aqueous cleavage of the Si-H bond of Si-H on the dimer of a nine-atom cage cut from Si(100) and capped with H (a cluster model of silicon) by HF2⁻ with NH4⁺, associative reaction path, 1 M etchant as a preformed complex, 3 added explicit waters | ωB97M-V/SMD//B3LYP-D4 (remark: this method missed its lab check) | electronic energy of the reactant complex relative to the separated reactants: -28.2 kJ/mol | electronic energy of the intermediate relative to the separated reactants (adduct): 9.0 kJ/mol | electronic energy of the second transition state relative to the separated reactants (Si-H breaks and H transfer): 71.0 kJ/mol | electronic energy of the product complex relative to the separated reactants: -42.4 kJ/mol
β-Ga2O3 (space group C2/m), F on O's site next to Fe on Ga's site, charge 0, spin 2, on the O site with 3 Ga at a mean 1.91 Å and the Ga site with 6 O at a mean 2.00 Å, about C1 symmetry, nucleus: Ga with 4 O at 1.82 to 1.87 Å, 3.3 Å from the atom with the most spin | HSE06 (remark: the isotropic part lacks core polarization) | principal ⁶⁹Ga hyperfine value (smallest in size): 6.71 MHz | principal ⁶⁹Ga hyperfine value (middle in size): 7.25 MHz | principal ⁶⁹Ga hyperfine value (largest in size): 8.82 MHz